Computed values

orthorhombic Rb$_2$TiSeS$_2$ [Cmcm] by r2SCAN+rVV10 -> Bader volume averaged over Rb sites 28.1 Å^3, Bader volume averaged over Ti sites 9.8 Å^3, Bader volume averaged over Se sites 44.7 Å^3, Bader volume averaged over S sites 30.9 Å^3
orthorhombic Fe$_8$Sn$_2$B$_3$ [Pmmn] by DFT-r2SCAN -> d(log moment)/d(log volume) 0.79, hydrostatic bulk modulus 148 GPa
triclinic C$_{28}$H$_{26}$N$_4$O$_{10}$S$_2$ [P$\bar{1}$] by r2SCAN+rVV10 -> m$_e$* along a 4.5 m₀
cubic Tl$_2$TiBr$_6$ [Fm$\bar{3}$m] by r2SCAN+rVV10 shifted to the HSE06 gap -> α$_{dir}$(589 nm) 0.00 per μm, photovoltaic efficiency limit of a 0.5 μm film from direct optical transitions 10.1 %
ScZr2Ti3N6 [C2/m] by DFT-r2SCAN -> optical dielectric constant (real part, 633 nm) -8.2, ε″(633 nm) 2.8
BaSr2Ir [Cmcm] by r2SCAN+rVV10 -> optical dielectric constant (real part, 633 nm) 0.55, ε″(633 nm) 13
monoclinic Sc$_2$Ti$_3$TaN$_6$ [C2/m] by DFT-r2SCAN -> minimum titanium–nitrogen bond distance d$_{min}$ 2.14 Å, minimum tantalum–nitrogen bond distance d$_{min}$ 2.17 Å, minimum scandium–nitrogen bond distance d$_{min}$ 2.19 Å
hexagonal La$_3$RhAl$_3$Si$_2$ [P$\bar{6}$2m] by DFT-r2SCAN -> electric field gradient V$_{zz}$ at La -3.86 ×10²¹ V/m², asymmetry parameter of the electric field gradient at La 0.59, magnitude of C$_Q$(La) 19.2 MHz, highest zero-field quadrupole resonance frequency of the La nuclei 3.96 MHz, electric field gradient V$_{zz}$ at Rh 2.40 ×10²¹ V/m², asymmetry parameter of the electric field gradient at Rh 0.00
rhombohedral Mn$_4$GaGe$_3$ [R3] by DFT-r2SCAN -> average Bader charge of Mn 0.44 e, average Bader charge of Ga -0.16 e, average Bader charge of Ge -0.53 e
tetragonal V$_5$W$_4$Pd [P4/mmm] by DFT-r2SCAN -> DOS at the Fermi level 0.80 per eV per atom
tetragonal Sc$_2$ZrGaO [P4/mmm] by DFT-r2SCAN -> unscreened plasma energy of the conduction electrons 3.70 eV, energy of the lowest plasmon mode 9.20 eV, solar-weighted absorptance of an optically thick sample 46 %, light transmittance τ$_v$ of a 10 nm layer 22 %, spectral width of the hyperbolic regime 0.00 eV, interband ε$_2$ averaged over 800–2500 nm 22
cubic Fr$_3$CrF$_6$ [Fm$\bar{3}$m] by r2SCAN+U -> magnitude of m$_s$(Cr) with SOC 2.42 Bohr magnetons, spin contribution to the total magnetic moment with SOC 3.00 μB per formula unit